First-principles data

Compound	Case	Theory	Remark	Outgoing kinetic energy of the scattered helium projectile [eV]	E_out/E_in for reflected He [%]	He reflection angle (from the surface normal) [deg]	θ_scat of reflected He (measured from the incident direction) [deg]
clean W(100)	one impact of a neutral 15 eV He atom, incident along the normal, on a line that passes 0.81 Å from W at the top and 1.67 Å from W 1.5 Å below the top, slab at 0 K	r²SCAN molecular dynamics	not checked against measurements; one trajectory, not a mean	14.12	94.1	34	146